DFT results

GGA-PBEsol gives Si_Al at the Σ5 (310)[001] STGB in L1₂ Al3Sc (A = 1.06 nm² per solute) (remark: not checked against measurements) a lowest segregation energy, referenced to a substitutional site in bulk Al3Sc (negative values favour segregation) of -0.49 eV.